Computed values

crystal & symmetry & method & ΔH$_{f}$ [eV per atom] \\
\hline
Li$_{2}$PbGeO$_{4}$ & I$\bar{4}$2m, #121 & r²SCAN & -1.88 \\